formula; symmetry; system; theory; remark; result; measured
LaCuO3; R-3c; Gd substituting for La, 1 in 8; HSEsol; -; "net spin magnetisation per cell 2.75 μ_B; highest spin magnetic moment among all atomic sites 6.955 μ_B"; -
hexagonal Hf4SiN3; P63/mmc; C replacing N (CN) (site 1 of 2), 1 out of 18; HISS; doubtful: the k-mesh, or the interpolation on it, may be too coarse; electronic density of states near the Fermi level (within about 0.4 eV) 0.291 states/eV per atom; -
trigonal HfZr2SnSe8; P-3m1; Pb replacing Sn (PbSn), 1 out of 4; r2SCAN+rVV10; -; substitution energy E_sub 1.1 eV; -
orthorhombic Ir4SiGe; Pmn21; -; r²SCAN; -; mean atomic volume 14 Å³ per atom; -
gallium(III) antimonide (GaSb); -; (100) film, ~14 Å thick, outermost Sb replaced by P; rSCAN; -; electronic density of states near the Fermi level (within about 0.2 eV) 0.390 states/eV per atom; -
hexagonal indium metal (In); P63/m; substitutional Pb atom (PbIn) (8-fold site), 1 out of 24; GGA-PBEsol; -; substitution energy E_sub 0.1 eV; -
orthorhombic CaTaNO2; Pmc21; -; HSE; -; theoretical electronic band gap 2.3 eV; CaTaNO2 (perovskite, Pnma): optical gap = 2.4 eV (powder, 298 K, diffuse reflectance onset)
tetragonal Hf2CuIn; I4/mmm; -; HSE; -; electronic density of states near the Fermi level (within about 0.2 eV) 0.458 states/eV per atom; -